Computed values

formula	space group	case	theory	remark	result
cubic InPd3	#221	+0.8% uniaxial strain parallel to [111]	SevenNet-l3i5 (machine-learned potential)	-	ΔE vs. the undeformed cell 0.521 meV atom⁻¹; longitudinal stress in uniaxial tension (+) or compression (−) 1.254 GPa
hexagonal Al3PdRh2Hf3	#189	-1% equibiaxial strain in (0001)	PET-OMat-S (machine-learned potential)	-	ΔE vs. the undeformed cell 1.012 meV atom⁻¹; mean in-plane stress σ_∥ (positive = tensile) -0.930 GPa
monoclinic potassium chloroaurate	#14	+1.6% uniaxial strain parallel to [010]	GGA-PBEsol	-	ΔE vs. the undeformed cell 0.135 meV atom⁻¹; longitudinal stress in uniaxial tension (+) or compression (−) 0.149 GPa
tetragonal Sn5SSe3Te	#107	-1% uniaxial strain parallel to [001]	PET-OMAD-S (machine-learned potential)	-	ΔE vs. the undeformed cell 0.747 meV atom⁻¹; longitudinal stress in uniaxial tension (+) or compression (−) -0.868 GPa
γ-indium(II) selenide	-	-2.4% equibiaxial strain in (10-10)	rev-vdW-DF2	-	ΔE vs. the undeformed cell 5.921 meV atom⁻¹; mean in-plane stress σ_∥ (positive = tensile) -1.363 GPa
rhombohedral InHf2N	#166	+1% uniaxial strain parallel to [11-20]	PET-OMat-S (machine-learned potential)	-	ΔE vs. the undeformed cell 0.903 meV atom⁻¹; longitudinal stress in uniaxial tension (+) or compression (−) 1.732 GPa
tetragonal AlNaSe2	#122	-0.8% uniaxial strain parallel to [110]	PET-OMat-S+D3(BJ) (machine-learned potential)	doubtful: it relaxed to a cell whose proportions differ from the given one's by over 8%	ΔE vs. the undeformed cell -0.257 meV atom⁻¹; longitudinal stress in uniaxial tension (+) or compression (−) 0.341 GPa
baddeleyite-type TaNO	-	under +0.75% shear between [001] and [010]	r2SCAN meta-GGA	-	ΔE vs. the undeformed cell 0.216 meV atom⁻¹; tangential stress 0.861 GPa
Zr2N2O	C2/m	+2% biaxial strain in the (100) plane	r2SCAN meta-GGA	doubtful	ΔE vs. the undeformed cell 10.08 meV atom⁻¹
monoclinic zirconium(IV) oxide	-	-4.5% uniaxial strain parallel to [001]	GGA-PBEsol	-	ΔE vs. the undeformed cell 12.16 meV atom⁻¹; longitudinal stress in uniaxial tension (+) or compression (−) -6.956 GPa
Ba4SnGe3O12	P1	+2% biaxial strain in the (001) plane, other dimensions held	PET-OMAD-S (machine-learned potential)	-	ΔE vs. the undeformed cell 5.342 meV atom⁻¹; mean in-plane stress σ_∥ (positive = tensile) 2.349 GPa
L12 TiPt3	Pm-3m	-1% uniaxial strain along [110]	GGA-PBEsol	-	ΔE vs. the undeformed cell 1.681 meV atom⁻¹; longitudinal stress in uniaxial tension (+) or compression (−) -3.538 GPa